1. Mg2AuAgZn2 in No. 187, cadmium dopant on a zinc site (next to 3 Au), 1 in 12: DFT-PBEsol electronic DOS in a window of about ±0.4 eV centered on the Fermi energy 0.255 states/eV per atom
2. Ba2FeNbO6 (barium iron niobate) in No. 123, neutral copper in an interstitial position, 30-atom cell: DFT-PBEsol (remark: not the ground state) electronic DOS in a window of about ±0.4 eV centered on the Fermi energy 0.242 states/eV per atom, spin polarization around the Fermi energy -42.13 %, net μ_spin per cell 11.61 Bohr magnetons, maximum atom-resolved spin moment 3.143 Bohr magnetons
3. Pt3PdGe2Si2 in No. 6, neutral germanium on the palladium site, 32-atom cell: DFT-PBE electronic DOS in a window of about ±0.4 eV centered on the Fermi energy 0.305 states/eV per atom
4. Si7C3Ge4 in R3m, P substituting for Ge (next to 4 Si), 25% P: PBE+D3 electronic DOS in a window of about ±0.4 eV centered on the Fermi energy 0.181 states/eV per atom
5. Ti4NbAl2C3 in No. 160, vanadium dopant on a titanium site (site 3 of 4), 25% V: DFT-PBE electronic DOS in a window of about ±0.4 eV centered on the Fermi energy 0.403 states/eV per atom
6. TaNbW2Se8 in Pmm2, neutral O interstitial, 24-atom cell: rSCAN electronic DOS in a window of about ±0.4 eV centered on the Fermi energy 0.230 states/eV per atom
7. Cu4MnCdSn2S8 in No. 38: RPBE electronic DOS in a window of about ±0.4 eV centered on the Fermi energy 0.106 states/eV per atom, spin polarization around the Fermi energy 2.12 %, maximum atom-resolved spin moment 4.084 Bohr magnetons
8. Si5C3Ge2 in Cm: DFT-r2SCAN electronic DOS in a window of about ±0.4 eV centered on the Fermi energy 0.103 states/eV per atom
9. HfMoN2 in P-6m2: DFT-PBE electronic DOS in a window of about ±0.4 eV centered on the Fermi energy 0.543 states/eV per atom
10. ZrMoS4 in No. 187, neutral zirconium on the molybdenum site, 24-atom cell: r2SCAN+rVV10 (remark: doubtful: the average over energy may be far from the value at the Fermi level itself, and can even change the other way) electronic DOS in a window of about ±0.4 eV centered on the Fermi energy 0.291 states/eV per atom
11. Fe3CoPt5Ni3 in No. 10, aluminum dopant on an iron site (next to 2 Co, 4 Ni and 6 Pt), 16.7% Al: vdW-DF-cx electronic DOS in a window of about ±0.4 eV centered on the Fermi energy 0.882 states/eV per atom, spin polarization around the Fermi energy -40.93 %, net μ_spin per cell 26.02 Bohr magnetons, maximum atom-resolved spin moment 3.116 Bohr magnetons
12. Ti5CP4 in C2/m, neutral P vacancy (site 1 of 2), 30-atom cell: DFT-PBE electronic DOS in a window of about ±0.4 eV centered on the Fermi energy 0.537 states/eV per atom
13. ordered W0.5Mo0.5OS in No. 187: DFT-r2SCAN electronic DOS in a window of about ±0.4 eV centered on the Fermi energy 0.134 states/eV per atom
14. WN (tungsten mononitride) in No. 186: RPBE electronic DOS in a window of about ±0.4 eV centered on the Fermi energy 0.657 states/eV per atom
15. TaNbC2 in R-3m: rev-vdW-DF2 electronic DOS in a window of about ±0.4 eV centered on the Fermi energy 0.341 states/eV per atom
16. HfNbCN in No. 160: DFT-PBEsol electronic DOS in a window of about ±0.4 eV centered on the Fermi energy 0.316 states/eV per atom
17. TiSi2TaC4 in P3m1, Pb substituting for Ti, 1 in 4: DFT-r2SCAN electronic DOS in a window of about ±0.4 eV centered on the Fermi energy 0.212 states/eV per atom
18. Hf2Ta3C5 in No. 12, neutral hafnium monovacancy, 30-atom cell: DFT-PBE electronic DOS in a window of about ±0.4 eV centered on the Fermi energy 0.234 states/eV per atom
19. WTiSi2 in No. 25: DFT-PBE electronic DOS in a window of about ±0.4 eV centered on the Fermi energy 0.427 states/eV per atom
20. SnSi2Ge3 in No. 156, neutral germanium self-interstitial, 24-atom cell: DFT-PBE electronic DOS in a window of about ±0.4 eV centered on the Fermi energy 0.198 states/eV per atom
21. ordered Hf0.4Zr0.2Ti0.4N in No. 12, molybdenum dopant on a titanium site, 1 in 6: DFT-PBE electronic DOS in a window of about ±0.4 eV centered on the Fermi energy 0.363 states/eV per atom
22. VRe2TaO8 in No. 65, neutral rhenium monovacancy, 24-atom cell: DFT-PBE electronic DOS in a window of about ±0.4 eV centered on the Fermi energy 0.389 states/eV per atom, spin polarization around the Fermi energy 19.07 %, net μ_spin per cell 2.75 Bohr magnetons, maximum atom-resolved spin moment 1.298 Bohr magnetons
23. HfZrTi4N6 in No. 2, neutral titanium monovacancy (site 1 of 2), 24-atom cell: DFT-r2SCAN electronic DOS in a window of about ±0.4 eV centered on the Fermi energy 0.335 states/eV per atom
24. PtCu5 in No. 65, neutral platinum monovacancy, 36-atom cell: DFT-r2SCAN electronic DOS in a window of about ±0.4 eV centered on the Fermi energy 0.320 states/eV per atom
25. CuAlSe2 (copper aluminum diselenide) in No. 38, silicon dopant on an aluminum site, 1 in 9: DFT (LDA) electronic DOS in a window of about ±0.4 eV centered on the Fermi energy 0.205 states/eV per atom
26. Ti3N2 in R-3c, C substituting for N, 25% C: rSCAN electronic DOS in a window of about ±0.4 eV centered on the Fermi energy 0.571 states/eV per atom
27. TiNbGeSi3 in No. 21: r2SCAN+D3(BJ)-ATM electronic DOS in a window of about ±0.4 eV centered on the Fermi energy 0.270 states/eV per atom
28. AlBAsSb in No. 160, neutral aluminum on the boron site, 28-atom cell: DFT-PBE electronic DOS in a window of about ±0.4 eV centered on the Fermi energy 0.189 states/eV per atom
29. Hf2Ti5IrSi8 in Pm, neutral Ti vacancy (site 3 of 5), 32-atom cell: DFT-PBEsol electronic DOS in a window of about ±0.4 eV centered on the Fermi energy 0.466 states/eV per atom
30. Nb2CuAl in Pmmm, neutral Nb-on-Al antisite, 32-atom cell: DFT-PBEsol electronic DOS in a window of about ±0.4 eV centered on the Fermi energy 0.659 states/eV per atom
31. RuCo3GeSi3 in No. 146, palladium dopant on a ruthenium site, 1 in 4: DFT-r2SCAN (remark: doubtful) electronic DOS in a window of about ±0.4 eV centered on the Fermi energy 0.399 states/eV per atom, spin polarization around the Fermi energy -30.06 %
32. TaWTe4 in No. 187, neutral tantalum monovacancy, 24-atom cell: optB88-vdW (remark: doubtful) electronic DOS in a window of about ±0.4 eV centered on the Fermi energy 0.292 states/eV per atom